First-principles data

formula & case & functional & remark & adsorption-induced change in the spin magnetic moment of the ferromagnetic slab [μB per molecule] \\
\hline
bare Co(0001) & ordered monolayer of the carboxylic acid C9H18O2 (R-COOH → RCOO* + ½ H2, R = octyl), 3.81 molecules per nm², 1 per cell & optB88-vdW on rev-vdW-DF2 geometries & not checked against measurements; uncertain by about 0.2 μB & -0.1 \\